## Cd2HfO4 (Pbam)
PBE results
reciprocal of the direction-averaged inverse hole effective mass: 1.128 m0
polycrystalline shear modulus in the Voigt-Reuss-Hill approximation: 42.49 GPa
Hill-averaged Young's modulus: 110.5 GPa

## double perovskite Sr2MgWO6 (I4/m), -1% biaxial strain in the (001) plane
r2SCAN results
remark: doubtful
reciprocal of the direction-averaged inverse hole effective mass: 1.968 m0

## Ga6AlN7 (C2/m), +0.5% biaxial strain in the (100) plane
r2SCAN results
remark: doubtful
reciprocal of the direction-averaged inverse hole effective mass: 0.805 m0

## Zn2SSe (P3m1), +0.75% biaxial strain in the (0001) plane
LDA results
reciprocal of the direction-averaged inverse hole effective mass: 0.314 m0
strain energy: 0.947 meV per atom
avg. in-plane stress (+ = tension): 1.145 GPa

## Sc2BN3 (P3m1)
PBEsol results
reciprocal of the direction-averaged inverse hole effective mass: 1.637 m0

## SiH (P-3m1), -1% biaxial strain in the (0001) plane
r2SCAN+D3(BJ) results
remark: doubtful
reciprocal of the direction-averaged inverse hole effective mass: 0.288 m0

## In6TeO12 (R-3)
PBEsol+U results
remark: doubtful
reciprocal of the direction-averaged inverse hole effective mass: 1.591 m0

## zinc-blende GaN (F-43m)
PBEsol+D3(BJ) results
reciprocal of the direction-averaged inverse hole effective mass: 0.336 m0
expt.: GaN (hexagonal, P63mc): hole mass 0.8 m_e (300 K)

## NbVO5 (Cm), -3.6% biaxial strain in the (001) plane
PBEsol results
remark: doubtful
reciprocal of the direction-averaged inverse hole effective mass: 1.853 m0

## GeSi2O6 (C222), -3% biaxial strain in the (001) plane
PBE results
remark: doubtful
reciprocal of the direction-averaged inverse hole effective mass: 2.285 m0

## anatase-type SnO2
PBE results
remark: doubtful
reciprocal of the direction-averaged inverse hole effective mass: 3.307 m0

## InGaSSe, two-dimensional structure, -0.5% biaxial strain in its plane
PBEsol results
reciprocal of the direction-averaged inverse hole effective mass: 0.272 m0
strain energy: 0.521 meV per atom
mean in-plane stress (σxx + σyy)/2 (negative in compression): -0.429 N/m

## NaCa2LaTi4O12 (P-42m), +1.6% biaxial strain in the (100) plane, other dimensions held
rev-vdW-DF2 results
reciprocal of the direction-averaged inverse hole effective mass: 1.893 m0

## Y2ScInN4 (Cm)
r2SCAN results
reciprocal of the direction-averaged inverse hole effective mass: 0.620 m0

## InB7N8 (Cmm2)
PBE+D3(BJ) results
remark: doubtful
reciprocal of the direction-averaged inverse hole effective mass: 0.695 m0

## SiGe (C2/m)
GLLB-SC results
reciprocal of the direction-averaged inverse hole effective mass: 0.148 m0